Calculated properties

Compound; Functional; Remark; Zr-C distance in the transition state (breaking bond) [Å]; Magnitude of the transition state's imaginary frequency (rigid slab) [cm-1]; Net Bader charge on the adsorbate in the transition state [e]; Zero-point correction to the forward barrier [eV]
reaction Zr(CH3O)(MeCp)* → Zr(CH3O)* + (MeCp)* on Al-terminated D023-ZrAl3(110); rev-vdW-DF2; "DFT didn't follow the whole path; the saddle is mainly another motion than the bond's breaking"; 3.66; 39; 0.02; -0.07